DFT results

* orthorhombic AlInO4Zn (Imma): GGA-PBEsol volume per atom 11.1 Å³/atom
* trigonal MoP4Ta2Zr (P3m1): GGA-PBEsol volume per atom 15.7 Å³/atom